Simulation summary

Compound	System	Theory	Closest-contact distance between adsorbate H and surface F atoms not bonded to each other [Å]
SiMe3(NHSiMe3) adsorbed on Si(100)-(2×1), with one F on each dimer atom	non-dissociative adsorption, θ = 0.85 nm⁻²	r2SCAN+rVV10	2.46